1. CsSiC3 (P-3m1): r2SCAN magnetic moment 0.00 μB per atom
2. triclinic ZnV₇O₁₇ (P1̄, #2): r2SCAN overpotential of oxygen evolution 0.82 V, free energy of the step from OH to O 1.28 eV, free energy of adsorbed OH 1.45 eV
3. 1T-HfTe2 (P-3m1): r2SCAN+D4 density 7.62 g/cm³, energy above competing phases -133 meV/atom, states at Fermi level 0.10 per eV per atom
4. dolomite-type BaSn(BO₃)₂ (011̄2): r2SCAN surface energy 0.83 J/m²
5. trigonal In₂Nb₃HS₆ (P3̄c1, #165): r2SCAN+rVV10 density 4.77 g/cm³, energy above competing phases 29 meV/atom, cohesive energy 4.88 eV/atom, states at Fermi level 0.08 per eV per atom
6. cubic ordered Ta₁.₅Nb₀.₅Ni (Fd3̄m, #227): r2SCAN calculated band gap 0.00 eV
7. hexagonal HfS₂ (P6₃mc, #186): r2SCAN+D4 shear modulus 22 GPa, Young's modulus 53 GPa
8. orthorhombic Li₇SrCo₁₀Al₁₂ (Amm2, #38): r2SCAN formation energy -0.35 eV per atom